Computed values

compound & case & functional & remark & result \\
\hline
SiH2Br adsorbed on Si-terminated ZrSi2(021) (axes c < a < b) & - & RPBE//rev-vdW-DF2 & the same calculation in rev-vdW-DF2 missed its lab check & formation energy relative to SiH4(g), HBr(g) and H2(g) -1.26 eV \\
gaseous NsBu2 & name: di-sec-butylaminyl radical & ωB97M-V without VV10//ωB97X-D3(BJ) & - & permanent electric dipole moment 1.33 D \\